{"formula": "dication [Pt(NH₂OH)₂(H₂O)₂]²⁺ in water", "case": "square planar, singlet, ligand bound by 2 amine N, protonated at O on N ×2; ligand, in any protonation state: hydroxylamine", "xc": "B3LYP-D4/C-PCM with 12 explicit outer waters", "average bond distance between Pt and the amine N of the ligand [Å]": 2.029, "average Pt–OH₂ bond length [Å]": 2.084, "hydrogen-bond number NHB (donor: solute, acceptor: outer waters)": 8, "number of H-bonds accepted by the solute from the outer waters": 3}